With DD-r2SCANH with spin-orbit coupling, we obtain for ordered inverse spinel Mg2O4Sn in P4122 a DD-r2SCANH minimum direct gap minus fundamental gap of 0.09 eV.
With r2SCAN+rVV10, we obtain for N8O3RbTi10 in R-3m an E_form of -2.18 eV per atom.
Calculations on N8Sc6W in Fm-3m with LDA yield a net magnetic moment μ of 0.00 μ_B/atom.
With r2SCAN, we obtain for As3CsSi25 in P3m1 a modulus of rigidity of 37 GPa and a modulus of elasticity of 96 GPa.
Calculations on BaSi(BO3)2 in R-3c with HSE06 yield a calculated direct band gap of 6.78 eV.
With r2SCAN, we obtain for AsCuNa2 in Cmcm a theoretical density of 3.70 g/cc, an energy above the convex hull of competing phases of -30 meV per atom and a cohesion energy of 2.70 eV per atom.
With r2SCAN+rVV10, we obtain for Zr5Mo11TcSbO48 in Cm a theoretical density of 4.13 g/cc, an energy above the convex hull of competing phases of 52 meV per atom and a cohesion energy of 6.05 eV per atom.
With r2SCAN+rVV10, we obtain for In2SeS in P3m1 an interlayer sliding barrier of 1.80 meV/Å² and an interlayer sliding barrier (at the harder gap if there are two) of 1.80 meV/Å².
Calculations on Ba2Ni2SbSn3 in Pmma with r2SCAN yield an E_form of -0.57 eV per atom.
Calculations on Ge24MoNaSn6Te32 in Cm with r2SCAN+rVV10 yield a theoretical density of 6.11 g/cc, a cohesion energy of 3.29 eV per atom and a total density of states (TDOS) at E_F of 0.18 per eV per atom.
With HSE06, we obtain for LaAcN2 in Pna21 a calculated direct band gap of 1.59 eV and a calculated E_g^SOC of 1.41 eV.
Calculations on SnTe3 in P4/mmm with r2SCAN+rVV10 yield a theoretical density of 6.55 g/cc, an energy above the convex hull of competing phases of 60 meV per atom, a cohesion energy of 2.83 eV per atom and a total density of states (TDOS) at E_F of 0.44 per eV per atom.